Calculated properties

Formula & Space group & System & Method & Result \\
\hline
Li$_{2}$HfI$_{6}$ & P$\bar{3}$1m & - & HSE06+D3 & lowest Γ-point phonon frequency excluding acoustic modes (imaginary reported as negative) 47.01 cm⁻¹ \\
Lu2Tl2SSe3 & P3m1 & - & PET-OMAD-S (machine-learned potential) & lowest Γ-point phonon frequency excluding acoustic modes (imaginary reported as negative) 29.43 cm⁻¹ \\
Co$_{2}$ZrGe$_{2}$ & I4/mmm & - & DFT-LDA & lowest Γ-point phonon frequency excluding acoustic modes (imaginary reported as negative) 149.3 cm⁻¹ \\
Ba$_{2}$VO$_{4}$ & I4/mmm & - & MACE-MPA-0 (machine-learned potential) & lowest Γ-point phonon frequency excluding acoustic modes (imaginary reported as negative) 87.98 cm⁻¹ \\
CsYBiH & P3m1 & - & r2SCAN meta-GGA & lowest Γ-point phonon frequency excluding acoustic modes (imaginary reported as negative) 43.55 cm⁻¹; average high-frequency dielectric constant 5.326; mean long-wavelength refractive index 2.308; Δn (n$_{e}$ − n$_{o}$) -0.391 \\
Ti$_{2}$AuB$_{2}$ & Cmmm & - & HSE06 hybrid DFT & lowest Γ-point phonon frequency excluding acoustic modes (imaginary reported as negative) 124.3 cm⁻¹ \\
Ba$_{6}$ZrSe$_{5}$O$_{3}$ & Fmm2 & - & r2SCAN meta-GGA & lowest Γ-point phonon frequency excluding acoustic modes (imaginary reported as negative) -71.64 cm⁻¹; average high-frequency dielectric constant 4.696; mean long-wavelength refractive index 2.167 \\
GaSbO$_{3}$ & R3m & at a pressure of 1.5 GPa & r2SCAN meta-GGA & lowest Γ-point phonon frequency excluding acoustic modes (imaginary reported as negative) 190.6 cm⁻¹; average high-frequency dielectric constant 4.670; mean long-wavelength refractive index 2.161; Δn (n$_{e}$ − n$_{o}$) -0.097 \\
NaTlS & P4/nmm & - & rev-vdW-DF2 & lowest Γ-point phonon frequency excluding acoustic modes (imaginary reported as negative) 43.15 cm⁻¹ \\
HfCuSi2 & P4/nmm & -2.4% biaxial strain in the (001) plane & r2SCAN meta-GGA & lowest Γ-point phonon frequency excluding acoustic modes (imaginary reported as negative) 110.3 cm⁻¹ \\
L12 TiPt$_{3}$ & - & - & EAM (force field) & lowest Γ-point phonon frequency excluding acoustic modes (imaginary reported as negative) 92.20 cm⁻¹ \\
Hf$_{5}$Te & C2/m & - & r2SCAN meta-GGA & lowest Γ-point phonon frequency excluding acoustic modes (imaginary reported as negative) 65.03 cm⁻¹ \\
Ru$_{2}$CoAl$_{3}$ & Cmmm & - & DFT (PBEsol) & lowest Γ-point phonon frequency excluding acoustic modes (imaginary reported as negative) 116.9 cm⁻¹ \\
Zr$_{3}$C$_{2}$ & P$\bar{3}$m1 & -1.5% (11$\bar{2}$0) biaxial strain & HSE06 hybrid DFT & lowest Γ-point phonon frequency excluding acoustic modes (imaginary reported as negative) 123.8 cm⁻¹ \\
LiZnAsO4 & I-4 & - & PET-OMAD-S+D3(BJ) (machine-learned potential) & lowest Γ-point phonon frequency excluding acoustic modes (imaginary reported as negative) 157.6 cm⁻¹; lattice thermal conductivity (κ$_{xx}$ + κ$_{yy}$ + κ$_{zz}$)/3 at 300 K 8.120 W/m-K; phonon thermal conductivity perpendicular to the c-axis at 300 K 6.809 W/m-K; c-axis phonon thermal conductivity κ$_{ph}$ at T = 300 K 10.74 W/m-K; isotopically pure lattice thermal conductivity κ$_{pure}$ at 300 K, averaged over x, y and z 8.219 W/m-K \\
Li$_{4}$NiZn$_{3}$ & P4/mmm & - & DFT (PBEsol) & lowest Γ-point phonon frequency excluding acoustic modes (imaginary reported as negative) 64.79 cm⁻¹ \\